First-principles data

Q: What does r2SCAN give for Rh_Ni in a-Ni₅₅W₄₅ (mean over sites) (remark: not checked against measurements; a learned potential made the glass; some hops end in hardly any well; sites were chosen for an easy hop of the host's atom)?
A: The barrier to hop into a neighbouring Ni vacancy is 0.74 eV.